With SevenNet-l3i5 (machine-learned potential), we obtain for CCoFe₂Y [P4/mmm] (remark: doubtful: the cell is unstable against strain in DFT) a shear modulus (Hill average) of 67.69 GPa, a Young's modulus (Hill average) of 185.1 GPa, an elastic constant C11 of 390.3 GPa, an elastic constant C12 of 158.6 GPa, an elastic constant C13 of 146.6 GPa and an elastic constant C33 of 411.6 GPa. With PET-OMat-S (machine-learned potential), we obtain for Au2Ga [Fm-3m] a shear modulus (Hill average) of 7.58 GPa, a Young's modulus (Hill average) of 22.15 GPa, an elastic constant C11 of 100.6 GPa, an elastic constant C12 of 88.19 GPa, an elastic constant C44 of 8.68 GPa and a Poisson's ratio (Hill average) of 0.460. With MACE-MPA-0 (machine-learned potential), we obtain for Co₄GaMg₃ [P4/mmm] (on the lattice of Mg3Rh4Ga) a shear modulus (Hill average) of 28.41 GPa, a Young's modulus (Hill average) of 72.44 GPa, an elastic constant C11 of 63.83 GPa, an elastic constant C12 of 42.75 GPa, an elastic constant C13 of 50.38 GPa and an elastic constant C33 of 74.43 GPa. With GGA-PBEsol, we obtain for Cu2HgGeSeS2Te [Cm] (on the lattice of Cu2HgSiSeS2Te) a shear modulus (Hill average) of 22.42 GPa, a Young's modulus (Hill average) of 61.29 GPa, a Poisson's ratio (Hill average) of 0.367, a longitudinal speed of sound in a polycrystal of 4.069 km/s, a transverse speed of sound in a polycrystal of 1.864 km/s and an elastic Debye temperature of 224.6 K. With r²SCAN, we obtain for chalcopyrite AgGaTe₂ a shear modulus (Hill average) of 18.12 GPa, a Young's modulus (Hill average) of 48.12 GPa, an elastic constant C11 of 63.15 GPa, an elastic constant C12 of 38.01 GPa and an elastic constant C13 of 39.46 GPa. With EAM (force field), we obtain for AgAl₅Co [R3m] (remark: doubtful: it relaxed to a cell whose proportions differ from the given one's by over 8%) a shear modulus (Hill average) of 34.62 GPa, a Young's modulus (Hill average) of 92.63 GPa, an elastic constant C11 of 164.2 GPa, an elastic constant C12 of 80.81 GPa, an elastic constant C13 of 66.28 GPa and an elastic constant C33 of 117.9 GPa. Calculations on chalcopyrite CuGaS₂ with r²SCAN yield a shear modulus (Hill average) of 38.11 GPa, a Young's modulus (Hill average) of 99.65 GPa, an elastic constant C11 of 116.7 GPa, an elastic constant C12 of 69.48 GPa and an elastic constant C13 of 71.29 GPa. With SevenNet-l3i5 (machine-learned potential), we obtain for MoV₁₁ [Immm] a shear modulus (Hill average) of 48.29 GPa, a Young's modulus (Hill average) of 133.2 GPa, a Poisson's ratio (Hill average) of 0.379, a longitudinal speed of sound in a polycrystal of 6.102 km/s, a transverse speed of sound in a polycrystal of 2.694 km/s and an elastic Debye temperature of 378.8 K. With MACE-MPA-0 (machine-learned potential), we obtain for Co₂MnNi₄Pd [Pmmm] a shear modulus (Hill average) of 93.47 GPa, a Young's modulus (Hill average) of 238.3 GPa, a Poisson's ratio (Hill average) of 0.275, a longitudinal speed of sound in a polycrystal of 5.766 km/s, a transverse speed of sound in a polycrystal of 3.214 km/s and an elastic Debye temperature of 468.1 K. With PET-OMat-S (machine-learned potential), we obtain for Al₅Co₄Ir [P4/mmm] a shear modulus (Hill average) of 105.9 GPa, a Young's modulus (Hill average) of 266.6 GPa, an elastic constant C11 of 279.5 GPa, an elastic constant C12 of 141.9 GPa, an elastic constant C13 of 129.3 GPa and an elastic constant C33 of 295.8 GPa. Calculations on AlBa₂GeP [P2₁/m] with PET-OMat-S (machine-learned potential) yield a shear modulus (Hill average) of 12.70 GPa, a Young's modulus (Hill average) of 32.99 GPa, a Poisson's ratio (Hill average) of 0.298, a longitudinal speed of sound in a polycrystal of 3.314 km/s, a transverse speed of sound in a polycrystal of 1.777 km/s and an elastic Debye temperature of 183.3 K. Calculations on Ta₇Zr [P4/mmm] with EAM (force field) yield a shear modulus (Hill average) of 65.38 GPa, a Young's modulus (Hill average) of 175.4 GPa, an elastic constant C11 of 283.6 GPa, an elastic constant C12 of 123.4 GPa, an elastic constant C13 of 151.1 GPa and an elastic constant C33 of 242.6 GPa.